Tm$_4$Pd$_3$Ge (No. 25) was studied in r2SCAN, where its r2SCAN superconducting coherence length in the clean limit equals 837 nm, its intrinsic London penetration depth calculated with r²SCAN equals 66 nm, its λ$_{ep}$⟨(ħω)²⟩ with the r²SCAN functional equals 62 meV² and its ω$_{ln}$ equals 9.3 meV. Within r2SCAN, HfTi$_2$N$_2$ (No. 71) is found to have a r2SCAN superconducting coherence length in the clean limit of 1636 nm, a London penetration depth λ$_L$ in the clean limit of 56 nm, a λ$_{ep}$⟨(ħω)²⟩ with the r²SCAN functional of 709 meV² and an α²F-weighted log-average phonon energy from r2SCAN of 32.3 meV. Within r2SCAN, Ti$_5$N$_2$ (No. 15) is found to have a r2SCAN superconducting coherence length in the clean limit of 1271 nm, a London penetration depth λ$_L$ in the clean limit of 110 nm, a λ$_{ep}$⟨(ħω)²⟩ with the r²SCAN functional of 432 meV² and an α²F-weighted log-average phonon energy from r2SCAN of 28.5 meV. Within r2SCAN, Hf3CSb (Cmcm) is found to have a r2SCAN superconducting coherence length in the clean limit of 1687 nm, an intrinsic London penetration depth calculated with r²SCAN of 68 nm, a λ$_{ep}$⟨(ħω)²⟩ with the r²SCAN functional of 291 meV² and an α²F-weighted log-average phonon energy from r2SCAN of 16.2 meV. Within r2SCAN, Sr$_2$Pt$_4$In$_3$ (No. 64) is found to have a r2SCAN superconducting coherence length in the clean limit of 2295 nm, an intrinsic London penetration depth calculated with r²SCAN of 65 nm, a λ$_{ep}$⟨(ħω)²⟩ with the r²SCAN functional of 44 meV² and an α²F-weighted log-average phonon energy from r2SCAN of 7.5 meV.